1. monoclinic Co2CrO6 [C2/m]: derived from our DFT code (r²SCAN) and from harmonic phonons (PBEsol) volumetric heat capacity at 298 K (PBEsol, harmonic approximation) 3.11 MJ/(m³·K)
2. delafossite CuAlO2 [R-3m]: derived from our DFT code (r²SCAN) and from harmonic phonons (PBEsol) volumetric heat capacity at 298 K (PBEsol, harmonic approximation) 2.97 MJ/(m³·K)
3. rhombohedral Tm2CuNiO6 [R3]: derived from VASP (r²SCAN) and from harmonic phonons (PBEsol) volumetric heat capacity at 298 K (PBEsol, harmonic approximation) 3.14 MJ/(m³·K)
4. trigonal Li2NiO2 [P-3m1]: derived from our DFT code (r²SCAN) and from harmonic phonons (PBEsol) volumetric heat capacity at 298 K (PBEsol, harmonic approximation) 3.71 MJ/(m³·K)
5. rhombohedral PrAlO3: derived from VASP (r²SCAN) and from harmonic phonons (PBEsol) volumetric heat capacity at 298 K (PBEsol, harmonic approximation) 2.88 MJ/(m³·K)
6. rhombohedral CaPrCo2O6 [R32]: derived from VASP (r²SCAN) and from harmonic phonons (PBEsol) volumetric heat capacity at 298 K (PBEsol, harmonic approximation) 3.14 MJ/(m³·K)
7. rhombohedral BaHoNi2O6 [R3]: derived from VASP (r²SCAN) and from harmonic phonons (PBEsol) volumetric heat capacity at 298 K (PBEsol, harmonic approximation) 3.05 MJ/(m³·K)
8. rhombohedral LiUO3 [R3c]: derived from our DFT code (r²SCAN+U) and from harmonic phonons (PBEsol) volumetric heat capacity at 298 K (PBEsol, harmonic approximation) 2.64 MJ/(m³·K)
9. rhombohedral HoZrN2 [R-3m]: derived from VASP (r²SCAN) and from harmonic phonons (PBEsol) volumetric heat capacity at 298 K (PBEsol, harmonic approximation) 2.57 MJ/(m³·K)
10. MgF2 [P-31m]: derived from our DFT code (r²SCAN) and from harmonic phonons (PBEsol) volumetric heat capacity at 298 K (PBEsol, harmonic approximation) 3.17 MJ/(m³·K)
11. orthorhombic LiCe2HO3 [Immm]: derived from our DFT code (r²SCAN) and from harmonic phonons (PBEsol) volumetric heat capacity at 298 K (PBEsol, harmonic approximation) 2.59 MJ/(m³·K)
12. rhombohedral La2ZnCoO6 [R-3]: derived from our DFT code (r²SCAN+U) and from harmonic phonons (PBEsol) volumetric heat capacity at 298 K (PBEsol, harmonic approximation) 2.92 MJ/(m³·K)